{"formula": "polar orthorhombic (Pca21) Hf0.5Zr0.5O2 with Gd on 12.5% of the cation sites and compensating vacancies on 3.12% of the O sites", "case": "(001) film at -2% biaxial strain, one quasi-random Hf14Zr14Gd4O62 cell", "xc": "r2SCAN meta-GGA", "remark": "not checked against measurements; 4f levels left out", "calculated Eg (counting any defect levels) [eV]": 4.26}
{"formula": "bare Pnma-NiSi(010) (shortest cell edge along b)", "case": "surface Ni atom (bonded to 4 Si, and to Cl of the adsorbate; 0.1 Å above the adsorbate-free surface's top heavy atom) beside reacted Si2Cl6 (split into Cl4Si2 (on Ni and Si) and 2 × Cl (on Si)), coverage 0.89 × 10¹⁴ cm⁻²", "xc": "r2SCAN ΔSCF on r2SCAN+rVV10 geometries", "remark": "its lab check passed, but had no case like this; the thin slab distorts; the surface is metastable, as it has a lower form; its calibration, in a metal, may not carry over; other products may be lower", "BE(Ni 2p3/2) relative to the Fermi edge with single-line experimental calibration [eV]": 852.82}
{"formula": "loss of one H atom from adsorbed CH3CCH2 to the Co(0001) surface, leaving CH2CCH2* and H*", "xc": "rev-vdW-DF2", "remark": "not checked against measurements; the program warned about an electronic state", "energy of reaction with all species adsorbed separately [eV]": 0.05}
{"formula": "aqueous cleavage of the Ti-N bond of Ti(NH2)3-NHTi(NH2)3 (a cluster model of a nitrogen-rich nitride of Ti) by OH⁻", "case": "3 extra explicit H2O, [etchant] = 1 M, hydrolysis pathway", "xc": "ωB97M-V/C-PCM//B3LYP-D4", "remark": "this method missed its lab check; includes the metal's uptake of water; the metal may hold too few waters; forms with a further bridge, which can be much lower, were left out", "ΔGRC relative to isolated reactants (T = 25 °C) [kJ/mol]": -259.6, "Gibbs energy of activation Δ‡G from separated reactants (titanium–nitrogen bond cleavage, T = 25 °C) [kJ/mol]": -226.4, "Gibbs energy ΔG of the post-reactive complex relative to the reactants at infinite separation (25 °C) [kJ/mol]": -257.0}